Computed values

According to PBEsol, orthorhombic C2TiZr (space group Pmmn) has a density of states within about 0.2 eV of the Fermi level of 0.154 states/eV per atom.
At the rev-vdW-DF2 level, a 2D form of monoclinic NbS2Te2Zr (space group P2/m) (1 layer) (remark: doubtful: the k-mesh, or the interpolation on it, may be too coarse) shows a density of states within about 0.2 eV of the Fermi level of 0.625 states/eV per atom.
At the PBEsol level, NbMo2 (space group Fmmm) shows a density of states within about 0.2 eV of the Fermi level of 0.538 states/eV per atom, a mean Fermi velocity of 7.848 10⁵ m/s, a shear modulus (Hill average) of 104.0 GPa and a Young's modulus (Hill average) of 273.6 GPa.
According to WC, the (110) surface of Fe2PtNi (space group Pmmm) (8.5 Å film) has a density of states within about 0.2 eV of the Fermi level of 0.840 states/eV per atom, a spin polarisation near the Fermi level of -61.68 % and a largest spin moment on one atom of 2.992 μB.
According to PBE, the (11-20) surface of theta-TaN (space group P-6m2) (7.3 Å film) has a density of states within about 0.2 eV of the Fermi level of 0.529 states/eV per atom.
At the PBEsol level, MnNiTe2 (space group R-3m) shows a density of states within about 0.2 eV of the Fermi level of 0.527 states/eV per atom, a mean Fermi velocity of 4.511 10⁵ m/s, a spin polarisation near the Fermi level of 19.45 % and a largest spin moment on one atom of 3.777 μB.
According to PBE, tetragonal CoNiSi4 (101) (space group P4/mmm) (9.2 Å film) has a density of states within about 0.2 eV of the Fermi level of 0.220 states/eV per atom.
According to PBE+D2, Heusler Ag2LiSn (110) (9.3 Å film) has a density of states within about 0.2 eV of the Fermi level of 0.286 states/eV per atom.
According to PBE+rVV10L, C49 Si2Zr (001) (7.3 Å film) has a density of states within about 0.2 eV of the Fermi level of 0.382 states/eV per atom.
According to vdW-DF-cx, orthorhombic MoTaW (010) (space group Amm2) (9.0 Å film) (remark: doubtful: the k-mesh, or the interpolation on it, may be too coarse) has a density of states within about 0.2 eV of the Fermi level of 0.714 states/eV per atom.
According to LDA, monoclinic NiPtRu2 (010) (space group Cm) (8.0 Å film) has a density of states within about 0.2 eV of the Fermi level of 1.534 states/eV per atom.
At the PBEsol level, trigonal CoMnNi (space group P3m1) shows a density of states within about 0.2 eV of the Fermi level of 1.537 states/eV per atom, a mean Fermi velocity of 2.561 10⁵ m/s, a spin polarisation near the Fermi level of 3.43 % and a largest spin moment on one atom of 0.759 μB.
At the WC level, tetragonal PW (100) (space group I4_1md) (8.0 Å film) shows a density of states within about 0.2 eV of the Fermi level of 0.503 states/eV per atom.
At the r2SCAN level, AlNZr2 MAX phase (10-10) (8.5 Å film) shows a density of states within about 0.2 eV of the Fermi level of 0.674 states/eV per atom.
At the PBEsol level, the (001) surface of Mo4GaS8 (space group F-43m) (14.5 Å film) shows a density of states within about 0.2 eV of the Fermi level of 0.521 states/eV per atom, a spin polarisation near the Fermi level of -5.59 % and a largest spin moment on one atom of 0.055 μB.
According to PBE, W has a density of states within about 0.2 eV of the Fermi level of 0.457 states/eV per atom and a mean Fermi velocity of 8.229 10⁵ m/s.